| crystal | space group | case | theory | remark | result |
|---|---|---|---|---|---|
| Mo3Si | Pm-3n | Cr3Si-type structure, in tension along [111], other stresses relaxed | PBEsol | - | tensile stress (true) at 15% extension 30.1 GPa; tensile stress (true) at 17.5% extension 31.6 GPa; tensile stress (true) at 20% extension 31.8 GPa; tensile stress (true) at 22.5% extension 31.1 GPa |
| Zr | P6₃/mmc | [21̄1̄0] tensile deformation with full transverse and shear relaxation | PBEsol | - | tensile stress (true) at 1% extension 0.97 GPa; tensile stress (true) at 2.5% extension 2.14 GPa; tensile stress (true) at 3.1% extension 2.45 GPa; tensile stress (true) at 3.8% extension 2.62 GPa; tensile stress (true) at 4.4% extension 2.60 GPa; tensile stress (true) at 5% extension 2.39 GPa |
| Si | P6₃/mmc | hexagonal-diamond structure, in tension along [0001], other stresses relaxed | RPBE | - | tensile stress (true) at 15% extension 18.1 GPa; tensile stress (true) at 17.5% extension 18.5 GPa; tensile stress (true) at 20% extension 18.2 GPa; tensile stress (true) at 22.5% extension 17.2 GPa |
| Pd₂Al₃ | P3̄m1 | Ni2Al3-type (D5₁₃), [101̄0] uniaxial-stress tension | RPBE | - | tensile stress (true) at 15% extension 12.2 GPa; tensile stress (true) at 17.5% extension 12.4 GPa; tensile stress (true) at 20% extension 12.4 GPa; tensile stress (true) at 22.5% extension 12.3 GPa; tensile stress (true) at 25% extension 11.9 GPa |
| Ru | P6₃/mmc | ordered substitutional alloy with Co occupying 1/16 of the Ru sites, P6̄m2 Ru₁₅Co cell, zero net charge, [0001] tensile loading, transverse and shear stresses relaxed | r2SCAN | - | tensile stress (true) at 10% extension 35.7 GPa; tensile stress (true) at 12.5% extension 34.6 GPa |
| MoSi2 | P6222 | C40 structure, in tension along [2-1-10], other stresses relaxed | r2SCAN | treated as a metal, though r2SCAN gives it a small gap | tensile stress (true) at 15% extension 31.5 GPa; tensile stress (true) at 17.5% extension 32.0 GPa; tensile stress (true) at 20% extension 31.6 GPa; tensile stress (true) at 22.5% extension 30.2 GPa |
| GeTe | R3m | polar rhombohedral structure, in uniaxial strain normal to (10-10), lateral lattice held | RPBE | past the peak, where the crystal may have given way | tensile stress (true) at 3.8% extension 1.45 GPa |
| NbN | Fm-3m | in uniaxial strain normal to (110), lateral lattice held | PBEsol | in r2SCAN the structure is unstable, or nearly so, even before it's strained | tensile stress (true) at 1.2% extension 5.83 GPa; tensile stress (true) at 3% extension 13.8 GPa; tensile stress (true) at 6% extension 24.3 GPa; tensile stress (true) at 9% extension 32.0 GPa; tensile stress (true) at 12% extension 36.9 GPa; tensile stress (true) at 15% extension 39.7 GPa |
| TaAl₃ | I4/mmm | D022 structure, uniaxial tension along [100] at a constant hydrostatic pressure of 8 GPa, all other stress components relaxed, stress and strain measured from the hydrostatic state | RPBE | - | tensile stress (true) at 13.3% extension 22.6 GPa |
| NiAl3 | Pnma | cementite-type structure, axes c < a < b, in tension along [010], other stresses relaxed | r2SCAN | past the first instability in r2SCAN | tensile stress (true) at 12.5% extension 13.8 GPa; tensile stress (true) at 13.5% extension 14.1 GPa; tensile stress (true) at 15% extension 13.6 GPa; tensile stress (true) at 17.5% extension 9.15 GPa |
| CrSi₂ | P6₂22 | C40 crystal, stretched in the [101̄0] direction, cell otherwise free to relax | r2SCAN | - | tensile stress (true) at 15% extension 27.1 GPa; tensile stress (true) at 16.2% extension 26.8 GPa; tensile stress (true) at 17.5% extension 26.0 GPa |
| TiN | Fm3̄m | ordered substitutional alloy with S occupying 1/8 of the N sites, neutral Ti8N7S cell of symmetry Fm-3m, in tension along [100], other stresses relaxed | PBEsol | - | tensile stress (true) at 15% extension 30.9 GPa; tensile stress (true) at 17.5% extension 30.7 GPa; tensile stress (true) at 20% extension 30.0 GPa |
| Mo₃Al | Pm3̄n | Cr₃Si-type phase, stretched in the [111] direction under uniaxial stress conditions | RPBE | - | tensile stress (true) at 25% extension 28.9 GPa |
| Cu | Fm3̄m | ordered substitutional alloy with Hf occupying 1/16 of the Cu sites, neutral Im-3m Cu₁₅Hf cell, [110] uniaxial tensile loading, all other stresses relaxed to zero | PBEsol | - | tensile stress (true) at 1% extension 1.22 GPa; tensile stress (true) at 2.5% extension 2.58 GPa; tensile stress (true) at 3.8% extension 3.42 GPa; tensile stress (true) at 4.4% extension 3.70 GPa; tensile stress (true) at 5% extension 3.92 GPa; tensile stress (true) at 6.2% extension 4.04 GPa |
| W | Pm3̄n | A15 crystal, stretched in the [111] direction, cell otherwise free to relax | PBEsol | - | tensile stress (true) at 15% extension 28.9 GPa; tensile stress (true) at 17.5% extension 29.1 GPa; tensile stress (true) at 20% extension 29.2 GPa |
| Al₃Sc | Pm3̄m | L12 structure, P = 4 GPa held constant, [100] uniaxial tension, other stresses relaxed, stress and strain zeroed at the hydrostatic state | PBEsol | - | tensile stress (true) at 1% extension 2.01 GPa; tensile stress (true) at 2.5% extension 4.87 GPa; tensile stress (true) at 5% extension 9.09 GPa; tensile stress (true) at 7.5% extension 12.6 GPa; tensile stress (true) at 10% extension 15.2 GPa; tensile stress (true) at 12.5% extension 16.6 GPa |
| RuSi | Pm3̄m | under uniaxial strain perpendicular to (100), in-plane lattice parameters fixed | r2SCAN | run without spin, though a magnetic state lies lower at the highest stress; past the first instability in r2SCAN | tensile stress (true) at 48% extension 47.7 GPa; tensile stress (true) at 51% extension 47.0 GPa |
| ZrN | Fm3̄m | uniaxial tension along [111] superimposed on a constant hydrostatic pressure of 4 GPa, other stress components relaxed, stress and strain relative to the hydrostatic state | RPBE | - | tensile stress (true) at 1% extension 3.07 GPa; tensile stress (true) at 2.5% extension 7.67 GPa; tensile stress (true) at 5% extension 15.2 GPa; tensile stress (true) at 7.5% extension 22.8 GPa; tensile stress (true) at 10% extension 30.3 GPa; tensile stress (true) at 12.5% extension 37.6 GPa |
| ZrC | Fm3̄m | [110] tensile deformation with full transverse and shear relaxation | r2SCAN | past the first instability in r2SCAN | tensile stress (true) at 30% extension 54.2 GPa; tensile stress (true) at 32.5% extension 54.0 GPa; tensile stress (true) at 35% extension 53.2 GPa; tensile stress (true) at 37.5% extension 51.8 GPa |
| WC | P6̄m2 | WC-type, [21̄1̄0] tension under a constant hydrostatic tensile stress of 2 GPa, other stress components relaxed, stress and strain relative to the hydrostatic state | r2SCAN | - | tensile stress (true) at 30% extension 66.1 GPa |